DFT results

Within MACE-MPA-0 (machine-learned potential), GaNi<sub>2</sub>Ti<sub>3</sub> (space group P4/mmm, No. 123) is found to have a Hill-averaged shear modulus G<sub>H</sub> of 36.89 GPa, a VRH-averaged elastic modulus E of 101.0 GPa, an elastic stiffness coefficient c<sub>11</sub> of 150.0 GPa, an elastic stiffness coefficient c<sub>12</sub> of 102.8 GPa, an elastic stiffness coefficient c<sub>13</sub> of 122.1 GPa and an elastic stiffness coefficient c<sub>33</sub> of 172.9 GPa.